Calculations on NiAs-type magnesium selenide with DD-r²SCANH with spin-orbit coupling yield a calculated band gap Eg of 1.7 eV. Measurements on MgSe (zincblende, F-43m) find a band gap of 4.0 eV.